Q: What does r2SCAN meta-GGA give for triclinic SrCuAgGeSSe3 (P1)?
A: The volume is 24 Å³ per atom.

Task: estimate the rSCAN result for trigonal Co2AlSi2 (P-3m1) (remark: doubtful: it includes the strain energy of another functional's geometry).
Answer: energy of formation -0.5 eV per atom

Task: estimate the HSE06 hybrid DFT result for AlB2-type zirconium boride (P6/mmm) (-1% isotropic strain within the (10-10) plane).
Answer: calculated band gap 0.0 eV

Q: What does r2SCAN meta-GGA give for orthorhombic ScGa2AlN4 (Pmm2) (under uniaxial strain of +2% in the [100] direction)?
A: The volume is 12 Å³ per atom.

Task: estimate the GGA-PBEsol result for cubic Ba2CuSeO6 (Fm-3m) (remark: without LO-TO splitting).
Answer: top optical phonon 516 cm⁻¹

Task: estimate the DFT-LDA result for tetragonal CsKTl2Pb2 (P4mm).
Answer: bulk modulus 17 GPa

Task: estimate the GGA-PBEsol result for CoRh4Al5 (P4/m).
Answer: elastic constant C33 326.4 GPa, elastic constant C44 125.8 GPa, Poisson's ratio (Hill average) 0.273, longitudinal speed of sound in a polycrystal 6.739 km/s, transverse speed of sound in a polycrystal 3.768 km/s and elastic Debye temperature 534.2 K

Task: estimate the r2SCAN meta-GGA result for BaSr5Se2Te4 (C2/m).
Answer: mean electronic relative permittivity 5.168 and long-wavelength refractive index (mean over directions) 2.273

Q: What does rVV10 give for monoclinic strontium scandate (C2/m)?
A: The energy of formation is -3.4 eV per atom.

Task: estimate the HSE06 hybrid DFT result for monoclinic Zr5Mo (C2/m) (+1.2% isotropic strain within the (001) plane).
Answer: density of states within about 0.2 eV of the Fermi level 0.941 states/eV per atom, energy relative to the unstrained cell 3.606 meV/atom and mean in-plane stress, positive in tension 2.097 GPa

Task: estimate the PET-OMat-S (machine-learned potential) result for monoclinic Ag4TiTe2S2 (C2).
Answer: volume 26 Å³ per atom

Task: estimate the MACE-MPA-0 (machine-learned potential) result for tetragonal MgScHf (P4/nmm).
Answer: volume 23 Å³ per atom